Computed values

With HSE06 on r2SCAN geometries, we obtain for an O atom (bonded to 1 In, 1 Ga and 1 Zn; 3.47 Å from the defect) at interstitial H (charge +1; as a hydroxyl; nearest metals Ga at 2.3 Å, Zn at 2.5 Å, Zn at 2.6 Å, Ga at 2.6 Å and Zn at 2.8 Å) in amorphous InGaZnO4 quenched at 270 K/ps (remark: such values missed their lab check; a learned potential made the glass; includes a lasting rearrangement of the glass) a quadrupole coupling C_Q of ¹⁷O of 4.50 MHz.
Calculations on an O atom (bonded to 1 In, 1 Ga and 1 Zn; 3.93 Å from the defect) at interstitial H (charge +1; as a hydroxyl; nearest metals Zn at 2.4 Å, Ga at 2.5 Å, Zn at 2.6 Å, Zn at 2.8 Å and Zn at 2.9 Å) in amorphous phase of In-Ga-Zn-O with 1:3:6 cation stoichiometry with HSE06 on r2SCAN geometries (remark: such values missed their lab check; a learned potential made the glass; the sign means little, as η is near 1) yield a quadrupole coupling C_Q of ¹⁷O of -4.93 MHz.
With HSE06 on r2SCAN geometries, we obtain for an O atom (bonded to 4 In; 2.83 Å from the defect) at an O vacancy holding two H (charge 0; as two H on metals; the missing O was bonded to 3 In; nearest metals In at 1.9 Å, In at 2.1 Å, In at 2.1 Å, In at 3.7 Å and In at 3.7 Å) in amorphous In-Ga mixed oxide with a molar In-to-Ga ratio of 3:1 (remark: such values missed their lab check; a learned potential made the glass) a quadrupole coupling C_Q of ¹⁷O of 3.85 MHz.
With LAK on r2SCAN geometries, we obtain for an O atom (bonded to 3 In and 1 Zn; to 2 In and 2 Zn without the defect; 2.84 Å from the defect) at interstitial H (charge -1; as H on metal; nearest metals Zn at 1.7 Å, In at 1.8 Å, In at 2.4 Å, In at 3.1 Å and Zn at 3.6 Å) in amorphous In-Ga-Zn oxide (In:Ga:Zn = 2:1:2) (remark: such values missed their lab check; a learned potential made the glass; usually not the lowest form at this charge) a quadrupole coupling C_Q of ¹⁷O of 3.02 MHz.
With HSE06 on r2SCAN geometries, we obtain for an O atom (bonded to 4 Zn; 3.94 Å from the defect) at an O vacancy (charge 0; the missing O was bonded to 1 In and 3 Zn; nearest metals In at 1.5 Å, Zn at 1.7 Å, Zn at 2.4 Å, Zn at 2.4 Å and In at 3.4 Å) in amorphous In-Zn oxide (In:Zn = 1:1) (remark: such values missed their lab check; a learned potential made the glass) a quadrupole coupling C_Q of ¹⁷O of 2.20 MHz.
With r²SCAN, we obtain for an O atom (bonded to 1 Ga and 3 Zn; 3.46 Å from the defect) at interstitial H (charge -1; as a hydroxyl; nearest metals In at 2.5 Å, In at 2.6 Å, Zn at 2.6 Å, Zn at 2.8 Å and In at 2.9 Å) in amorphous In-Ga-Zn oxide (In:Ga:Zn = 1:1:2) (remark: such values missed their lab check; a learned potential made the glass; metals trap two of the electrons, and in HSE06 such forms are almost never as stable as charge +1) a quadrupole coupling C_Q of ¹⁷O of -2.34 MHz and a field-gradient asymmetry η of 0.55.
With r²SCAN, we obtain for an O atom (bonded to 2 In, 1 Ga and 1 Zn; 2.76 Å from the defect) at interstitial H (charge -1; as H on metal; nearest metals In at 1.8 Å, In at 2.3 Å, Zn at 2.4 Å, Zn at 3.0 Å and Zn at 3.1 Å) in amorphous phase of In-Ga-Zn-O with 2:1:1 cation stoichiometry (remark: such values missed their lab check; a learned potential made the glass; usually not the lowest form at this charge) a quadrupole coupling C_Q of ¹⁷O of -3.26 MHz and a field-gradient asymmetry η of 0.12.
Calculations on an O atom (bonded to 1 In, 1 Ga and 1 Zn; 2.91 Å from the defect) at interstitial H (charge +1; as a hydroxyl; nearest metals Ga at 2.4 Å, In at 2.6 Å, In at 2.6 Å, Zn at 2.7 Å and In at 2.8 Å) in amorphous phase of In-Ga-Zn-O with 3:1:2 cation stoichiometry with LAK on r2SCAN geometries (remark: such values missed their lab check; a learned potential made the glass) yield a quadrupole coupling C_Q of ¹⁷O of -3.00 MHz.
With r²SCAN, we obtain for an O atom (bonded to 2 In and 1 Ga; 3.74 Å from the defect) at an O vacancy (charge 0; the missing O was bonded to 1 In and 2 Ga; nearest metals Ga at 1.4 Å, In at 1.7 Å, Ga at 2.9 Å, Zn at 3.3 Å and Ga at 3.4 Å) in amorphous phase of In-Ga-Zn-O with 1:2:1 cation stoichiometry (remark: such values missed their lab check; a learned potential made the glass) a quadrupole coupling C_Q of ¹⁷O of 7.11 MHz and a field-gradient asymmetry η of 0.37.
Calculations on an O atom (bonded to 3 In; to 4 In without the defect; 2.82 Å from the defect) at an O vacancy holding one H (charge +1; as H on metal; the missing O was bonded to 3 In; nearest metals In at 2.0 Å, In at 2.2 Å, In at 2.5 Å, In at 3.2 Å and In at 3.7 Å) in In2O3 (amorphous) with LAK on r2SCAN geometries (remark: such values missed their lab check; a learned potential made the glass) yield a quadrupole coupling C_Q of ¹⁷O of 4.46 MHz.
With r²SCAN, we obtain for an O atom (of a hydroxyl; neighbours Zn at 1.98 Å (which has 4 O), In at 2.17 Å (5 O), In at 2.58 Å (5 O); H at 0.982 Å; 0.98 Å from the defect) at interstitial H (charge +1; as a hydroxyl; nearest metals Zn at 2.5 Å, In at 2.6 Å, In at 2.9 Å, In at 3.1 Å and Ga at 3.2 Å) in amorphous In-Ga-Zn oxide (In:Ga:Zn = 4:2:3) (remark: such values missed their lab check; a learned potential made the glass; the sign means little, as η is near 1) a quadrupole coupling C_Q of ¹⁷O of 5.73 MHz and a field-gradient asymmetry η of 0.99.